Calculated properties

neutral Os atom interacting with a second neutral Os atom in vacuum, lowest electronic state found, head-on collision, vs. center-of-mass energy / scalar-relativistic MP2 (remark: not checked against measurements; lacks spin-orbit coupling, which matters here) / r_min at 100 eV: 1.208 Å
reaction Rh(EtCp)(chd)(g) + 13 (CH3)2NNH2(g) → Rh(s) + 13 CH3NCH2(g) + 13 HCN(g) + 43/2 H2(g), chd: 1,3-cyclohexadiene / RPBE//rev-vdW-DF2 (remark: this method missed its lab check, putting depositions too far uphill) / ΔE_el for the reaction: 18.44 eV / reaction Gibbs energy at 200 °C with all gaseous species at partial pressures of 1 bar: -11.26 eV / reaction Gibbs energy at 300 °C with all gaseous species at partial pressures of 1 bar: -16.14 eV / reaction Gibbs energy at 400 °C with all gaseous species at partial pressures of 1 bar: -21.09 eV
InGaZnO4 (P2/m), vanadium (V, which isn't a vacancy) on Ga's site, with its cations ordered, in its lowest form at each charge / HSE06 (remark: not checked against measurements) / relaxation volume at charge +2, Fermi level at the top of the valence band: 6.1 Å3 / relaxation volume (charge state +2, electron reservoir at the CBM): 13.5 Å3 / change in formation energy per unit tensile biaxial strain in the (001) plane for charge state +2 with the Fermi level at the valence band maximum: 118 meV/% / rate of change of formation energy with axial tensile strain, stress applied along [100] only, charge +2, electron chemical potential at the valence band maximum: 16 meV/%
amorphous In2O3, O atom (neighbours In at 2.05 Å (which has 4 O), In at 2.07 Å (5 O), In at 2.08 Å (5 O)), defect-free, quenched sample 2 / HSE06 ΔSCF on r2SCAN geometries (remark: not checked against measurements; a learned potential made the glass) / O 1s core-level binding energy shift relative to the O average in the defect-free film: 0.00 eV
gas-phase reaction Pt(CO)3(PEt3) → Pt(CO)3 + PEt3 / ωB97M(2)//PBE0-D3(BJ) (remark: not checked against measurements) / bond dissociation enthalpy (BDE) at 298 K: 132.9 kJ mol⁻¹
amorphous In-Ga-Zn oxide (In:Ga:Zn = 1:2:1), In atom (neighbours O at 2.09, 2.13, 2.15, 2.21, 2.28 and 2.41 Å; nearest metal Ga at 3.15 Å; 5.06 Å from the defect) at an O vacancy (charge +1; the missing O was bonded to 2 Ga and 1 Zn; nearest metals Ga at 1.7 Å, Zn at 2.0 Å, Ga at 2.6 Å, Zn at 3.4 Å and Ga at 3.5 Å) / LAK on r2SCAN geometries (remark: not checked against measurements; a learned potential made the glass; the isotropic part lacks core polarization; this form is never the stable one in HSE06) / ¹¹⁵In hyperfine tensor average (A_xx + A_yy + A_zz)/3: 36.3 MHz / ¹¹⁵In HFCC (smallest-magnitude principal component): 34.3 MHz / ¹¹⁵In hyperfine coupling tensor principal component (intermediate in magnitude): 34.6 MHz / ¹¹⁵In A-tensor principal value (largest by absolute value): 39.9 MHz
dehydrated amorphous SiO2 surface exposing strained silicon atoms and bearing 1.4 free OH groups per square nanometer, surface O atom (bonded to Si, and to Si of the adsorbate; 0.4 Å below the adsorbate-free surface's top heavy atom) beside reacted SiH4 (split into SiH3 (on O) and H (on Si)), adsorbed at a surface density of 0.69 × 10¹⁴ per cm² / r2SCAN+rVV10 (remark: one small patch, and a learned potential made the glass; the surface is metastable, as it has a lower form; other products may be lower) / bonded O–Si distance: 1.62 Å / O–Si(ads) bond length: 1.64 Å
gas-phase reaction Ir(C5Me5)(cod) + NH3 → Ir(NH2)(cod) + C5Me5H, cod: 1,5-cyclooctadiene / ωB97M-V//PBE0-D3(BJ) (remark: not checked against measurements; a species has a lower, rearranged form) / reaction enthalpy at 298 K: 250.9 kJ mol⁻¹ / Gibbs energy change on reaction at 298 K and 1 bar: 234 kJ mol⁻¹ / Gibbs energy change on reaction at 500 K and 1 bar: 222 kJ mol⁻¹ / Gibbs energy change on reaction at 700 K and 1 bar: 211 kJ mol⁻¹
shorted capacitor of polar (Pca21) Hf0.5Zr0.5O2 (001) on W(110) and under Mo(110), 8 cation planes thick, ordered alloy, bcc W and bcc Mo strained to fit the film, abrupt single-domain model, polarization counted from cubic fluorite / r2SCAN+rVV10 (remark: not checked against measurements) / lower principal strain of the bottom electrode to fit the film (positive if tensile): 0.3 % / higher principal strain of the bottom electrode to fit the film (positive if tensile): 2.1 % / lower principal strain of the top electrode to fit the film (positive if tensile): 0.7 % / higher principal strain of the top electrode to fit the film (positive if tensile): 2.6 %
gas-phase protolysis Ru(EtCp)2 + HCOOH → Ru(EtCp)(HCOO) + EtCpH, EtCpH: 1-ethylcyclopentadiene / ωB97M-V//ωB97X-D3(BJ) (remark: this method missed its lab check on transition metals' reaction enthalpies) / enthalpy of reaction at 298 K: 194.6 kJ mol⁻¹ / reaction free energy ΔG at 100 °C and 1 bar: 177.5 kJ mol⁻¹ / reaction free energy ΔG at 200 °C and 1 bar: 173.1 kJ mol⁻¹ / reaction free energy ΔG at 300 °C and 1 bar: 168.7 kJ mol⁻¹ / reaction free energy ΔG at 400 °C and 1 bar: 164.4 kJ mol⁻¹
Ti(C2H4)CpCl2 adsorbed on Al-terminated γ-TiAl(110) / RPBE//rev-vdW-DF2 (remark: the same calculation in rev-vdW-DF2 missed its lab check) / reaction energy to form it from solid titanium and gaseous CH4, HCl and H2: 5.94 eV
Ge(100)-(2×1), with one H on each dimer atom, etch step (*Ge)2(*GeH)GeH + HCl(g) → (*Ge)2GeHCl + *GeH2 (HCl breaking the Ge-Ge dimer bond), 1.28 nm² cell / HSE06-D3(BJ)//r2SCAN+rVV10 (remark: its k-points omit Γ, so the gap may be too wide) / calculated energy gap E_g of the thin slab with its surface states prior to the reaction: 1.74 eV / vacuum-aligned HOMO level of the starting slab: -5.11 eV / vacuum-referenced lowest unoccupied eigenvalue of the slab prior to the step: -3.37 eV / calculated energy gap E_g of the thin slab with its surface states at the transition state: 1.71 eV / calculated bandgap of the thin slab with surface states in the adsorbed-product configuration: 1.86 eV
two-atom system of uncharged Te and Xe in free space, zero of energy at infinitely separated atoms, lowest electronic state obtained / scalar-relativistic Hartree-Fock (remark: not checked against measurements) / interatomic potential at 0.35 Å: 10070.4 eV / interatomic potential at 0.4 Å: 7075.8 eV / interatomic potential at 0.45 Å: 5093.3 eV / interatomic potential at 0.5 Å: 3768.6 eV / interatomic potential at 0.6 Å: 2119.4 eV / interatomic potential at 0.7 Å: 1276.6 eV
hydroxylated anatase TiO2(001), with 4.7 terminal OH per nm², etch step HF(g) → F (on 1 Ti) + H (on 1 O) (HF splitting its H-F bond, starting over Ti and O), 1.28 nm² cell / ωB97M-V//r2SCAN+rVV10 (remark: not checked against measurements) / reactant adsorption energy before reaction (negative means binding): -0.33 eV / product energy with respect to the separated reactants: -0.58 eV
gas-phase dissociative ionization e⁻ + GeCl2(NEt2) → GeCl2⁺ + NEt2 + 2 e⁻ / PBE0-D3(BJ)//ωB97X-D3(BJ) (remark: not checked against measurements) / 0 K thermochemical limit for the reaction: 11.25 eV
amorphous In-Ga-Zn oxide (In:Ga:Zn = 2:3:1), O atom (neighbours Zn at 1.92 Å (which has 4 O), Ga at 2.12 Å (4 O), In at 2.15 Å (6 O), In at 2.25 Å (6 O); 2.8 Å from the defect) at an O vacancy (charge +1; the missing O was bonded to 1 In and 2 Ga; nearest metals Ga at 1.9 Å, In at 2.6 Å, Ga at 2.8 Å, In at 3.2 Å and Ga at 3.5 Å) / r2SCAN (remark: a learned potential made the glass; it may ionize in a larger cell; this form is never the stable one in HSE06) / s contribution to the local spin moment in the PAW sphere: 0.009 electrons / spin-up minus spin-down p occupancy of the atom's PAW sphere: 0.023 electrons
a-SiOCN containing 11 at.% H (Si40O40N18C10H14 cell), reaction Si-N + HF → Si-F + H-N of one molecule with one Si-N bond, at the bond giving the lowest saddle point located / r2SCAN+rVV10 (remark: barely checked against measurements; the glass is a bond-switching model; probably about 0.2 eV too low, to judge by coupled cluster on molecules; the molecule may have easier ways to react) / E_act with respect to the molecule's most favorable state next to the bond: 0.68 eV
SiClI adsorbate on the Co/Si-terminated CoSi(100) facet / rev-vdW-DF2 / silicon–iodine bond length in the adsorbate: 2.94 Å
amorphous Ga-Zn oxide (Ga:Zn = 1:5), Zn atom (bonded to 4 O; 3.97 Å from the defect) at an O vacancy holding two H (charge 0; as two H on metals; the missing O was bonded to 4 Zn; nearest metals Zn at 1.7 Å, Zn at 1.8 Å, Zn at 2.8 Å, Zn at 2.9 Å and Zn at 3.7 Å) / r2SCAN (remark: such values missed their lab check; a learned potential made the glass) / C_Q(⁶⁷Zn): 8.4 MHz / EFG asymmetry parameter η: 0.55
CaHfO3 with the perovskite structure, (001) epilayer with -2% biaxial strain, sp. gr. P21/m / DD-PBE0 on r2SCAN+rVV10 geometries (remark: not checked against measurements) / calculated bandgap: 6.68 eV
gas-phase fragmentation of the SiS2⁻ anion to S⁻ and neutral SiS / ωB97M-V//ωB97X-D3(BJ) (remark: not checked against measurements) / E_diss at 0 K: 3.02 eV
wurtzite aluminium nitride, point defect O_N, at the chemical-potential limit giving the lowest formation energy, Δμ(O) = -5.51 eV, Δμ(N) = -3.26 eV (elemental references) / r2SCAN with HSE06 band edges (remark: not checked against measurements) / formation energy (charge +1, Fermi level at VBM): -2.73 eV / formation energy (charge -1, Fermi level at VBM): 7.79 eV / formation energy (charge -2, Fermi level at VBM): 13.82 eV / defect formation energy with E_F halfway between the VBM and CBM: 0.07 eV
hydrogenated amorphous silicon carbide (SiC:H) with 42% H (modelled as Si40C44H60), reaction Si-C + HF → Si-F + H-C of one molecule with one Si-C bond, at one 1.9 Å bond picked for a low transition state, with the attacked Si bonded to 4 C, and the leaving C to 4 Si at angles of 86°, 121° and 122° to the bond, before the molecule comes / r2SCAN+rVV10 (remark: the glass is a bond-switching model) / net atomic charge on the attacked Si (Bader): 2.72 e / Bader charge q(C) of the leaving atom: -2.68 e
the reaction SiF2I2* → SiF2I* + I* on Si-terminated Mo3Si(110) / r2SCAN+rVV10//rev-vdW-DF2 (remark: the same calculation in rev-vdW-DF2 missed its lab check; the barrier may be too low, as DFT didn't follow the whole path) / activation energy (E_a) relative to the adsorbed reactant state: 0.02 eV / transition-state energy relative to the gas-phase reactant: -1.63 eV